Computed values

Mg2LaZnHg in Cmcm was studied in optB86b-vdW (remark: doubtful: it includes the strain energy of another functional's geometry), where its ΔH_mix relative to Mg2LaZn2 (I4/mmm) and Mg2LaHg2 (I4/mmm) equals -1.703 meV per atom.

Within PET-OMat-S (machine-learned potential), ordered Mg2Zn1.5Hg0.5La in Amm2 (remark: doubtful: the cell and its end members may not have kept one structure) is found to have a ΔH_mix relative to Mg2LaZn2 (I4/mmm) and Mg2LaHg2 (I4/mmm) of 2.194 meV per atom.